Computed values

r²SCAN with independent particles and G0W0's gap, at 589 nm predicts that rock-salt AgCl (Fm-3m, #225) (on the r2SCAN structure) has a refractive index of 2.08 and a birefringence of 0.000. Experiment gives it a refractive index of 2. BLYP gives Ba5 O15 Ta4 (P-3m1, #164) a formation energy of -3.15 eV/atom. r²SCAN-L predicts that Al3 F14 Na5 (P4/mnc, #128) has a calculated band gap of 7.33 eV. B3LYP gives rock-salt BaO (Fm-3m) (on the r2SCAN structure) a calculated band gap of 3.78 eV. As measured, it has a band gap of 4.2 eV (single crystal). DD-RSH-CAM with spin-orbit coupling gives beta-Ga2Se3 (Cc) (on the r2SCAN structure) a calculated least direct gap of 2.46 eV. Experiment gives it a band gap of 1.98 eV (β, 300 K, electrical). r²SCAN+D4 gives α-AgGaO2 (R-3m, #166) an elastic constant C33 of 462 GPa, an elastic constant C44 of 12.5 GPa and an elastic constant C66 of 85.2 GPa. DFT-PBE gives α-Mg2SiO4 a formation energy of -2.81 eV/atom. In experiments on it, the formation enthalpy is -2174 kJ/mol (298 K). r²SCANh gives Ca2AlNbO6 (P21/c) an electronic permittivity of 4.04. DFT-PBEsol predicts that wolframite-type MnMoO4 (P2/c) has an electronic permittivity of 20.2. LC-ωPBE gives Na2 O13 Ti6 (C2/m, #12) (on the r2SCAN structure) a calculated least direct gap of 10.10 eV. In experiments on it, the band gap is 3.5 eV (powder). r²SCAN+D3 gives CdI2-type TiCl2 (P-3m1, #164) a formation energy of -1.83 eV/atom. In experiments on it, the formation enthalpy is -513.8 kJ/mol (298 K). hybrid DFT (HSE06) gives tetragonal TlS (I4/mcm, #140) (on the r2SCAN+rVV10 structure) a calculated least direct gap of 1.48 eV. In the lab, TlS (α-NaFeO2 type, R-3m) shows an optical gap of 1.0 eV (normal conditions, approximate, optical absorption).